Compound & Space group & System & Theory & Remark & Result \\
\hline
hexagonal silicon carbide & P6$_{3}$mc & one N atom replacing one C atom at the (4,2)-type single Shockley SF on (0001), 6H stacking, Zhdanov indices ordered towards the Si face, total charge +1 e & PBEsol on r2SCAN geometries & not checked against measurements & segregation energy (on the site nearest the fault plane, negative if bound, from the side of the polar fault on which the guest's energy is lower) 0.111 eV; segregation energy (on the lowest site near the fault, negative if bound, from the side of the polar fault on which the guest's energy is lower) 0.016 eV \\
Ru & P63/mmc & Si on Ru's site at the I1 stacking fault on (0001) & PBEsol on r2SCAN geometries & not checked against measurements & segregation energy (on the site nearest the fault plane, negative if bound) -0.205 eV; segregation energy (on the lowest site near the fault, negative if bound) -0.204 eV \\